{"formula": "(100)-oriented ordered Ga0.25Al0.75As surface", "sg": "P-43m", "xc": "r²SCAN", "remark": "on (100), N next to Al, H to As", "r2SCAN E_act for NH3_ads dissociation [eV]": 0.68, "r²SCAN transition state energy for dissociative chemisorption of NH3 [eV]": -0.61, "E_ads(dissociated NH3, adjacent fragments, r2SCAN) [eV]": -1.22}
{"formula": "(111)-oriented TiSn3 surface", "sg": "P4_2/mnm", "xc": "r²SCAN", "remark": "on (111), next to Ti", "r2SCAN E_act for NH3_ads dissociation [eV]": 1.01, "r²SCAN transition state energy for dissociative chemisorption of NH3 [eV]": -0.26, "E_ads(dissociated NH3, adjacent fragments, r2SCAN) [eV]": -0.94}
{"formula": "(110)-oriented Sr6PbGeO2 surface", "sg": "Fm-3m", "xc": "r²SCAN", "remark": "on (110), N next to Sr, H to O and Sr", "r2SCAN E_act for NH3_ads dissociation [eV]": 0.10, "r²SCAN transition state energy for dissociative chemisorption of NH3 [eV]": -0.58}
{"formula": "Ba5Sn3O", "sg": "I4/mcm", "case": "(112) surface", "xc": "r²SCAN", "remark": "on (112), N next to Ba, H to Ba and O", "r2SCAN E_act for NH3_ads dissociation [eV]": 0.51, "r²SCAN transition state energy for dissociative chemisorption of NH3 [eV]": -0.14}
{"formula": "Sr2Ca3C3P2", "sg": "Pnma", "case": "(010) surface", "xc": "r²SCAN", "remark": "on (010), N next to Ca and Sr, H to Ca, P and Sr", "r2SCAN E_act for NH3_ads dissociation [eV]": 0.51, "r²SCAN transition state energy for dissociative chemisorption of NH3 [eV]": -0.67}
{"formula": "(110)-oriented L21 Co2HfGa surface", "xc": "r²SCAN", "remark": "on (110), N next to Hf, H to Co and Hf", "r2SCAN E_act for NH3_ads dissociation [eV]": 0.78, "r²SCAN transition state energy for dissociative chemisorption of NH3 [eV]": -0.47}
{"formula": "ScZrBi2", "sg": "Pnnm", "case": "(010) surface", "xc": "r²SCAN", "remark": "on (010), N next to Sc and Zr, H to Zr", "r2SCAN E_act for NH3_ads dissociation [eV]": 0.96, "E_ads(dissociated NH3, adjacent fragments, r2SCAN) [eV]": -1.23, "r²SCAN transition state energy for dissociative chemisorption of NH3 [eV]": -0.22}
{"formula": "UAu2Al2", "sg": "P4/nmm", "case": "(112) surface", "xc": "r²SCAN", "remark": "on (112), N next to U, H to Au and U", "r2SCAN E_act for NH3_ads dissociation [eV]": 1.01, "r²SCAN transition state energy for dissociative chemisorption of NH3 [eV]": -0.13}
{"formula": "(101)-oriented ordered Ba2Ge0.5Si0.5 surface", "sg": "P4/mmm", "xc": "r²SCAN", "remark": "on (101), N next to Ba, H to Ba and Si", "r2SCAN E_act for NH3_ads dissociation [eV]": 0.56, "r²SCAN transition state energy for dissociative chemisorption of NH3 [eV]": -0.01}
{"formula": "GaAl2Ge2As3", "sg": "R3m", "case": "(11-20) surface", "xc": "r²SCAN", "remark": "on (11−20), N next to Al, H to Ge", "r2SCAN E_act for NH3_ads dissociation [eV]": 0.93, "r²SCAN transition state energy for dissociative chemisorption of NH3 [eV]": -0.76, "E_ads(dissociated NH3, adjacent fragments, r2SCAN) [eV]": -1.04}
{"formula": "(010)-oriented Sc5GeSe5 surface", "sg": "C2/m", "xc": "r²SCAN", "remark": "on (010), N next to Sc, H to Ge and Sc", "r2SCAN E_act for NH3_ads dissociation [eV]": 1.33, "r2SCAN NH3(g) dissociative chemisorption barrier [eV]": 0.22, "E_ads(dissociated NH3, adjacent fragments, r2SCAN) [eV]": -0.15, "r²SCAN transition state energy for dissociative chemisorption of NH3 [eV]": 0.22}
{"formula": "SrZr3C2N2", "sg": "R-3m", "case": "(01-18) surface", "xc": "r²SCAN", "remark": "on (01−18), nearest to N", "r2SCAN E_act for NH3_ads dissociation [eV]": 0.19, "r²SCAN transition state energy for dissociative chemisorption of NH3 [eV]": -0.53}
{"formula": "(101)-oriented BaAg5Al7 surface", "sg": "Imm2", "xc": "r²SCAN", "remark": "on the second side of (101), nearest to Al", "r2SCAN E_act for NH3_ads dissociation [eV]": 1.12, "r2SCAN NH3(g) dissociative chemisorption barrier [eV]": 0.29, "E_ads(dissociated NH3, adjacent fragments, r2SCAN) [eV]": -1.29, "r²SCAN transition state energy for dissociative chemisorption of NH3 [eV]": 0.29}
{"formula": "(101)-oriented HfCu6Ga6 surface", "sg": "Immm", "xc": "r²SCAN", "remark": "on the HfCu2Ga2 side of (101), nearest to Cu and Hf", "r2SCAN E_act for NH3_ads dissociation [eV]": 0.93, "r²SCAN transition state energy for dissociative chemisorption of NH3 [eV]": -0.4, "E_ads(dissociated NH3, adjacent fragments, r2SCAN) [eV]": -1.37}
{"formula": "(010)-oriented Fe3Al3Si2 surface", "sg": "P1", "xc": "r²SCAN", "remark": "on the Al side of (010), N next to Al and Fe, H to Fe", "r2SCAN E_act for NH3_ads dissociation [eV]": 1.01, "E_ads(dissociated NH3, adjacent fragments, r2SCAN) [eV]": -1.27, "r²SCAN transition state energy for dissociative chemisorption of NH3 [eV]": -0.03}
{"formula": "Sc2HfN3", "sg": "P-3m1", "case": "(10-12) surface", "xc": "r²SCAN", "remark": "on (10−12), N next to Hf, H to Hf and N", "r2SCAN E_act for NH3_ads dissociation [eV]": 0.73, "r²SCAN transition state energy for dissociative chemisorption of NH3 [eV]": -0.05}
{"formula": "(111)-oriented LiCa2Si3 surface", "sg": "Fmmm", "xc": "r²SCAN", "remark": "on (111), N next to Ca and Li, H to Ca and Si", "r2SCAN E_act for NH3_ads dissociation [eV]": 0.58, "r²SCAN transition state energy for dissociative chemisorption of NH3 [eV]": -0.32}
{"formula": "(11-20)-oriented SrYGa2As3 surface", "sg": "P3m1", "xc": "r²SCAN", "remark": "on (11−20), N next to Ga and Y, H to As and Y", "r2SCAN E_act for NH3_ads dissociation [eV]": 0.66, "r²SCAN transition state energy for dissociative chemisorption of NH3 [eV]": -0.45}
{"formula": "(10-14)-oriented ordered Hf0.5Ti0.5C surface", "sg": "R-3m", "xc": "r²SCAN", "remark": "on (10−14), N next to Hf, H to C and Hf", "r2SCAN E_act for NH3_ads dissociation [eV]": 0.88, "r²SCAN transition state energy for dissociative chemisorption of NH3 [eV]": -0.03}
{"formula": "(101)-oriented TiCu6Ga6 surface", "sg": "Immm", "xc": "r²SCAN", "remark": "on the TiCu2Ga2 side of (101), nearest to Cu and Ti", "r2SCAN E_act for NH3_ads dissociation [eV]": 1.02, "r²SCAN transition state energy for dissociative chemisorption of NH3 [eV]": -0.14, "E_ads(dissociated NH3, adjacent fragments, r2SCAN) [eV]": -1.03}
{"formula": "(0001)-oriented chi-WCo3 surface", "xc": "r²SCAN", "remark": "on (0001), N next to Co and W, H to Co", "r2SCAN E_act for NH3_ads dissociation [eV]": 1.04, "r²SCAN transition state energy for dissociative chemisorption of NH3 [eV]": -0.05}
{"formula": "(112)-oriented BaMn2AsN surface", "sg": "Cmcm", "xc": "r²SCAN", "remark": "on (112), N next to Mn, H to Ba, Mn and N", "r2SCAN E_act for NH3_ads dissociation [eV]": 0.56, "r²SCAN transition state energy for dissociative chemisorption of NH3 [eV]": -0.08}
{"formula": "(10-10)-oriented HoNi4In surface", "sg": "P6_3mc", "xc": "r²SCAN", "remark": "on (10−10), N next to Ho, H to Ho and Ni", "r2SCAN E_act for NH3_ads dissociation [eV]": 0.74, "r²SCAN transition state energy for dissociative chemisorption of NH3 [eV]": -0.4}
{"formula": "(111)-oriented YMgNi4 surface", "sg": "F-43m", "xc": "r²SCAN", "remark": "on the second side of (111), nearest to Ni", "r2SCAN E_act for NH3_ads dissociation [eV]": 0.27, "r²SCAN transition state energy for dissociative chemisorption of NH3 [eV]": -0.68, "E_ads(dissociated NH3, adjacent fragments, r2SCAN) [eV]": -2.03}